Simulation summary

| Compound | Space group | Theory | Result |
|---|---|---|---|
| CeNp3O8 | Cmmm | r2SCAN meta-GGA | heat of formation -3.70 eV atom⁻¹ |
| AgCu2SiSe4 | I-42m | r2SCAN meta-GGA | modulus of elasticity in shear 18.2 GPa; E-modulus 50.1 GPa; Poisson's coefficient ν 0.38; density 5.49 g/cm³; modulus of hydrostatic compression 67.4 GPa; universal anisotropy factor A$_U$ 1.4 |
| Rh$_3$InSnS$_2$ | R$\bar{3}$m | r2SCAN meta-GGA | mean atomic volume 17.8 Å^3/atom |
| La$_2$Bi$_2$OS$_4$F | P$\bar{4}$m2 | r2SCAN meta-GGA | unscreened Drude plasma energy 4.42 eV; minimum Drude plasma frequency over polarization directions 0.13 eV; lowest volume plasmon energy E$_p$ 1.83 eV; transparency window width above the plasmon energy 0.00 eV; α$_s$ (opaque sample) 53 %; T$_{vis}$ of a 10 nm film 65 % |
| CoRh2Te6 | C2/m | r²SCAN+rVV10 | intraband plasma frequency 4.38 eV; Fermi-surface rms average of v$_F$ 5.74 ×10⁵ m/s; ρλ 16.1 ×10⁻¹⁶ Ω m²; minimum plasma frequency 3.53 eV; max. plasma freq. 5.07 eV; product of bulk resistivity and mean free path (ρ$_{0λ}$) along the optimal axis 12.1 ×10⁻¹⁶ Ω m² |
| ordered Ba$_{0.5}$Sr$_{0.5}$Mg | Cm | r2SCAN meta-GGA | spectral reflectance R(λ) at 450 nm 55 %; spectral reflectance R(λ) at 550 nm 59 %; spectral reflectance R(λ) at 633 nm 60 %; spectral reflectance R(λ) at 650 nm 62 % |
| TiNbVZn | P4mm | r2SCAN meta-GGA | Zn 3d orbital occupancy per atom 9.9; normalized first moment of the occupied Zn 3d projected density of states about E$_F$ -7.16 eV |
| Hf$_3$C$_2$ | Fddd | r2SCAN meta-GGA | density of states at the Fermi level 0.27 per eV per atom |
| Pd$_6$PtIn$_2$ | Fmmm | r2SCAN meta-GGA | intraband plasma frequency 5.67 eV; Fermi-surface rms average of v$_F$ 6.71 ×10⁵ m/s; ρλ 10.7 ×10⁻¹⁶ Ω m²; minimum plasma frequency 5.39 eV; max. plasma freq. 5.98 eV; product of bulk resistivity and mean free path (ρ$_{0λ}$) along the optimal axis 9.91 ×10⁻¹⁶ Ω m² |
| RbCuMnS$_2$ | I$\bar{4}$m2 | HSE06 hybrid DFT | theoretical electronic band gap 3.00 eV |
| MgMnS$_2$ | R3m | r2SCAN meta-GGA | zz component of the Mg electric-field-gradient tensor in its principal axis system 0.159 ×10²¹ V/m²; asymmetry parameter of the electric field gradient at Mg 0.16; unsigned quadrupole coupling constant (QCC) of Mg 0.766 MHz; highest nuclear quadrupole resonance frequency of magnesium 0.229 MHz; zz component of the Mn electric-field-gradient tensor in its principal axis system -0.42 ×10²¹ V/m²; asymmetry parameter of the electric field gradient at Mn 0.77 |
| K$_2$GdF$_5$ | Pnma | HSE06 hybrid DFT | theoretical electronic band gap 9.02 eV |